| Compound | Symmetry | Theory | K_0 [GPa] |
|---|---|---|---|
| AlGaS3 | R3c | PET-OMat-S (machine-learned potential) | 89 |